* Sc3Pt2In in P4/mmm, (101) surface, 9.4 Å film: HSE work function 3.81 eV
* SrN in C2/m, (001) surface, 19.9 Å film: r²SCAN+D3(BJ) density of states within about 0.2 eV of the Fermi level 0.574 states/eV per atom
* (0 1 0) BaSiTe₃ surface in P1̄, #2, 7.7-Å-thick slab: SCAN calculated smallest direct gap 1.604 eV
* Hf₂CSi in P6₃/mmc, #194, Ge_Si defect, on 1 of 8 sublattice sites: GGA-PBEsol density of states within about 0.4 eV of the Fermi level 0.339 states/eV per atom
* Ga₇P₂As₂Sb₃ in P1, #1: r²SCAN+D3(BJ) calculated widest gap near the Fermi level 0.355 eV, calculated gap between filled and empty levels 0.355 eV
* (1 1 0) Ag₅Te₂Se surface in C2/c, #15, 8.7-Å-thick slab: r²SCAN+D3(BJ)-ATM ionization potential 5.36 eV
* CoNiInSb in P21, (100) surface, 4.9 Å film: HSE calculated band gap 0.00 eV
* ordered Ta₁.₅Nb₁.₅In in I4mm, #107: HISS density of states within about 0.4 eV of the Fermi level 0.419 states/eV per atom, energy of mixing from Ta3In and Nb3In in the P4/mmm structure -4.377 meV/atom
* SnRh₄Mg₂Ge in P4/mmm, #123, Oᵢ⁰ defect, supercell of 32 atoms: HSE density of states within about 0.4 eV of the Fermi level 0.236 states/eV per atom
* AuTi₂ in I4/mmm, #139, V_Ti⁰ defect, supercell of 27 atoms, under titanium-rich conditions: r²SCAN defect formation energy 2.91 eV
* Mg2Sc3Hf in P4/mmm, Cu substituting for Mg, 1 in 8: HISS density of states within about 0.4 eV of the Fermi level 0.639 states/eV per atom
* ordered CaGa₁.₅Al₀.₅, (010) film, film thickness ~9 Å, plane indexed on the ordered lattice, Ge replacing the outermost Al atoms: GGA-PBEsol work function 3.73 eV
* VMg₂O₄ in Fd3̄m, #227, Cd_V defect, on 1 of 4 sublattice sites: HSE net spin moment of the cell 1 μB, largest spin moment on one atom 0.920 μB
* (1 1 0) AlMn₂Mo surface in Fm3̄m, #225, 4.1-Å-thick slab: LDA (remark: doubtful) net moment 1.37 μB per atom
* ScNi4Cu in F-43m, neutral Ni vacancy, 24-atom cell: HSE03 (remark: doubtful: the cells may be in different spin or electronic states, so their differences needn't come from the stated change) density of states within about 0.4 eV of the Fermi level 0.332 states/eV per atom
* AlZnCo₂Ir₂Ti₂ in P4̄m2, #115, Zn_Al⁰ defect, 32-atom cell, chemical potentials of the pure elements: BEEF-vdW (remark: doubtful: it includes the strain energy of another functional's geometry) defect formation energy 1.22 eV
* LaFe2PN in Cmcm: WC density of states within about 0.4 eV of the Fermi level 0.781 states/eV per atom
* Mg2MnSe3 in Imm2: HSE (remark: not the ground state) lattice constant a 4.209 Å, lattice constant b 12.60 Å, lattice constant c 5.936 Å, density 3.592 g/cm³, mean distance to the nearest neighbour 2.570 Å, shortest distance between two atoms 2.567 Å
* VHf in Pm3̄m, #221: PET-OMat-S (machine-learned potential) bulk modulus 103 GPa
* (101̄0) PbPdLa surface in P6̄2m, #189, 20.1-Å-thick slab: GGA-PBEsol density of states within about 0.2 eV of the Fermi level 0.488 states/eV per atom
* Na2ZrSe3 in C2/m, (010) surface, 17.9 Å film: r²SCAN electron affinity 4.56 eV
* (0 0 1) Ag₄Au₃ surface in C2/m, #12, 12.5-Å-thick slab: r²SCAN-L (remark: doubtful) density of states within about 0.2 eV of the Fermi level 0.251 states/eV per atom
* (1 0 0) theta-Al₂O₃ surface, 5.7-Å-thick slab: r²SCAN electron affinity 2.13 eV [expt.: Al2O3 (phase not stated): electron affinity = 1.35 eV]
* Ti₈CN₃ in P4̄m2, #115: GGA-PBEsol density of states within about 0.4 eV of the Fermi level 0.528 states/eV per atom